Calculated properties

When Co4SrBaO8 (space group P-3) ([0001] axis strained uniaxially by -1.5%) is calculated with DFT (PBEsol), the mean transverse strain is 0.483 %.
When Ta4Nb2Zr2SiGe3 (space group I4mm) ([001] axis strained uniaxially by -0.8%) is calculated with r2SCAN meta-GGA, the mean transverse strain is 0.167 %.